Formula & System & Theory & Remark & ΔE$_B$(B 1s) relative to B_Ga (q = 0) [eV] \\
\hline
gallium mononitride & $\mathrm{B_{Ga}}$–$\mathrm{Zn_{Ga}}$ complex, charge -1, atom: B with 4 N at 1.59 to 1.70 Å, part of the defect & HSE06 ΔSCF on r2SCAN geometries & such values missed their lab check, which had only other elements & -0.52 \\